Calculated properties

With DFT-r2SCAN, we obtain for ScRh4In3 in R-3m (+4.5% shear strain between [1-100] and [0001]) an E(ε) − E(0) of 6.694 meV/atom and a shear component of the stress tensor of 2.839 GPa.